{"formula": "BaRh2B2", "sg": "I4/mmm", "xc": "r²SCAN", "r2SCAN square-wire resistivity ρ (w = 8 nm, T = 300 K, any SOC correction included) [μΩ-cm]": 38.1, "Drude momentum relaxation time of electrons at 300 K in r2SCAN, with any spin-orbit coupling correction included [fs]": 20.0, "phonon contribution to the resistivity at 77 K from Ziman's formula with the r2SCAN functional and any spin-orbit coupling (SOC) correction [μΩ-cm]": 2.82, "r2SCAN plasma energy including any spin-orbit correction [eV]": 3.13, "temperature coefficient of the phonon-limited resistivity at 300 K (r2SCAN, with any spin-orbit correction) [% per K]": 0.428, "maximum-to-minimum directional resistivity ratio from r2SCAN with any spin-orbit coupling correction": 2.38}
{"formula": "ScGa(BO3)2", "sg": "R-3, No. 148", "xc": "r²SCAN", "density [g/cm^3]": 4.16, "energy above the convex hull of competing phases [meV atom⁻¹]": 0, "cohesion energy [eV/atom]": 6.44}
{"formula": "α-Fe2SiO4", "case": "double counting: following, kelvin: 600", "xc": "PBEsol+DMFT at 600 K", "magnetic-ion contribution to the states at the poorer edge of the DMFT gap (0 if there is no gap or a wide band sets it) [%]": 0.00}
{"formula": "Ca3Ga2O6", "sg": "R-3m, No. 166", "xc": "r2SCAN+rVV10", "density [g/cm^3]": 3.72, "energy above the convex hull of competing phases [meV atom⁻¹]": 145, "cohesion energy [eV/atom]": 5.36}